First-principles data

compound & space group & case & method & remark & result \\
\hline
β-gallium(III) oxide & - & substitutional Ti on the Ga site (Ti_Ga), on the 4i site with 6 O neighbours at a mean 2.00 Å, with the pure elements as reservoirs & HSE & a hybrid suits this metal reservoir poorly; not checked against measurements & defect formation energy at mid-gap -4.22 eV; most stable charge state with the Fermi level at midgap 1 e; defect formation energy at the valence band maximum (q = +1) -6.33 eV; defect formation energy at the valence band maximum (q = 0) -2.81 eV \\
isolated neutral Kr–Pt atom pair & - & lowest electronic state found, relative to the separate atoms & scalar-relativistic LDA & not checked against measurements; lacks spin-orbit coupling, which matters here & interaction energy ΔE_int at 1.8 Å 3.341 eV; interaction energy ΔE_int at 2 Å 0.068 eV; interaction energy ΔE_int at 2.2 Å -0.847 eV; interaction energy ΔE_int at 2.4 Å -0.867 eV; interaction energy ΔE_int at 2.6 Å -0.617 eV \\
N replacing O, plus added H, near the interface of an amorphous Al₂O₃ layer on amorphous InGaZnO₄ & - & 2.5 Å into the amorphous InGaZnO4 from interface 1 & HSE & one site in one model & spin-only total magnetic moment of the supercell, charge state +1 1 μB; largest Hirshfeld-projected spin on any one atom, an N atom, charge state +1 0.77 μB \\
cluster of 3 Nb atoms on a WSe₂ monolayer & - & unreacted with the surface & r²SCAN+rVV10 & this method missed its lab check & energy of the heaped or upright form less the flat-lying form 0.58 eV \\
low-density amorphous InGaZnO₄ (4.75 g/cm³) & - & O atom (neighbours Zn at 1.94 Å (which has 3 O), Zn at 2.06 Å (3 O), In at 2.20 Å (5 O), In at 2.21 Å (5 O); 2.78 Å from the defect) at an O vacancy (charge +2; the missing O was bonded to 1 In and 3 Zn; nearest metals In at 2.0 Å, Zn at 2.0 Å, Zn at 2.3 Å, Zn at 3.1 Å and Zn at 3.2 Å) & r²SCAN with a full core hole & such values missed their lab check; a learned potential made the glass & defect-induced shift of the same atom's O K-edge onset 0.26 eV; O K-edge NEXAFS centroid shift referenced to the same atom without the defect 0.09 eV \\
α-quartz SiO2 & P3221 & B on Si's site next to C on O's site, charge +1, C1 symmetry, local vibrational mode: the highest of 4, mainly a stretch of O-C & HSE06 at r²SCAN's lattice & its lab check passed, but had no case like this & harmonic vibrational frequency 1563 cm-1 \\
Ir(acac)(CO)2 adsorbed on Ir(111) precovered with 5.6 NH per nm² & - & 1.61 nm² cell, acac: acetylacetonate & rev-vdW-DF2 & the layer rearranges into a higher form than its reference, and a lower one may exist; the layer has a lower arrangement that the search missed; the search may have missed a lower arrangement of the layer & d_min(Ir_ads-Ir_surf) 2.62 Å; smallest bond length between C of the adsorbate and Ir of the surface 1.95 Å; largest C-C bond length inside the adsorbate 1.50 Å; maximum Ir–O bond distance in the adsorbate 2.08 Å; maximum C–O bond distance in the adsorbate 1.29 Å; maximum Ir–C bond distance in the adsorbate 2.03 Å \\
bare NiSi(010), in the setting Pnma, whose b is the shortest axis & - & surface Ni atom (bonded to 4 Si, and to Cl and Ta of the adsorbate; 0.3 Å above the adsorbate-free surface's top heavy atom) beside intact adsorbed TaCl5, coverage 0.89 per nm² & r²SCAN ΔSCF on r²SCAN+rVV10 geometries & its lab check passed, but had no case like this; the thin slab distorts; the surface is metastable, as it has a lower form; its calibration, in a metal, may not carry over; at best metastable, as a reacted form is lower & Ni 2p3/2 BE (vs. E_F, one-point calibration to experiment) 853.17 eV \\
amorphous Ga-Zn-O with Ga:Zn = 1:1 & - & Zn atom (bonded to 4 O; 3.65 Å from the defect) at an O vacancy holding one H (charge -1; as H on metal; the missing O was bonded to 2 Ga and 2 Zn; nearest metals Ga at 1.5 Å, Ga at 1.6 Å, Zn at 1.9 Å, Zn at 2.4 Å and Zn at 2.9 Å) & r²SCAN & such values missed their lab check; a learned potential made the glass; metals trap two of the electrons, and in HSE06 such forms are almost never as stable as charge +1 & C_Q(⁶⁷Zn) -21.9 MHz; EFG asymmetry parameter η 0.35 \\
gaseous RhS & - & name: rhodium monosulfide & binary-encounter-Bethe (BEB) theory on Hartree-Fock orbitals with an ωB97M-V threshold & not checked against measurements; Hartree-Fock's electronic state may differ from DFT's & ⟨σ_ion v⟩ for Maxwellian electrons at kT_e = 2 eV 5.9e-16 m³/s; ⟨σ_ion v⟩ for Maxwellian electrons at kT_e = 3 eV 3.7e-15 m³/s; ⟨σ_ion v⟩ for Maxwellian electrons at kT_e = 5 eV 1.9e-14 m³/s; ⟨σ_ion v⟩ for Maxwellian electrons at kT_e = 10 eV 8e-14 m³/s \\
β-Si3N4 & P63/m & P on Si's site next to interstitial H, charge -2, C1 symmetry, local vibrational mode: the highest of 2, mainly a stretch of N-H & RPBE at r²SCAN's lattice & - & harmonic vibrational frequency 3224 cm-1 \\
SiO₂ layer on the 4H-SiC(112̄0) surface & - & Si atom (bonded to 1 O at 1.65 Å and 3 C at 1.84 to 1.90 Å; 0.8 Å into the 4H-SiC from the interface) in a stack & PBEsol ΔSCF on HSE06 geometries & atoms' shifts narrowly missed their lab check; one small model of the interface; the frozen core made Si's shifts 12% too large in test molecules & Si 2p core-level shift with respect to the mean binding energy in the 4H-SiC interior 0.54 eV; Si 2p ΔBE (initial state only, vs. 4H-SiC interior average) 0.21 eV; electronic relaxation contribution to the Si 2p BE shift from the average over interior silicon atoms of the 4H-SiC 0.33 eV \\
W(100) with one W atom 3.1 Å below the surface replaced by In & - & - & RPBE on rescaled rev-vdW-DF2 geometries & the same calculation in rev-vdW-DF2 missed its lab check on pure metals & ΔE_sub (In from InH₃(g) − 3/2 H₂(g), W to W(s)) 0.30 eV; E_seg (vs. equivalent site 4.6 Å deep, negative when this site is preferred) -0.36 eV \\
H/Si(100)-(2×1) (1 ML, one H per dimer atom) & - & surface Si atom (bonded to 3 Si, and to Si of the adsorbate; level with the adsorbate-free surface's top heavy atom) beside the adsorbed product of the step Si-H* + SiH2(NEt2)2 → Si-SiH2(NEt2)* + HNEt2, coverage 0.85 per nm² & PBEsol ΔSCF on r²SCAN+rVV10 geometries & its lab check passed, but had no case like this; the product may have lower forms & Si 2p3/2 core ionization energy (relative to the vacuum level of the surface with no adsorbate, calibrated using one experimental peak) 103.90 eV; Si 2p3/2 BE shift from the substrate signal -0.09 eV \\
OH-terminated a-WO₃ (4.1 OH/nm²) as a model for tungsten native oxide & - & 3-hexyne adsorbed, 1.46 nm² cell & transition-state theory on rev-vdW-DF2//r²SCAN+rVV10 & not checked against measurements; one patch of a glass that a learned potential made & Arrhenius parameter E_a of molecular desorption at 250 °C 0.72 eV; log10 k_des (k_des in s⁻¹) for desorption of the intact molecule at 150 °C 8.4; log10 k_des (k_des in s⁻¹) for desorption of the intact molecule at 250 °C 10.0; log10 k_des (k_des in s⁻¹) for desorption of the intact molecule at 350 °C 11.1; log10 k_des (k_des in s⁻¹) for desorption of the intact molecule at 450 °C 11.9 \\
monoclinic zirconium dioxide & - & Nb–N defect pair (Nb_Zr–N_O), charge 0, at a 4-fold site of O, C1 symmetry & PBEsol at r²SCAN's lattice & - & N-Nb bond distance at the defect site 1.958 Å \\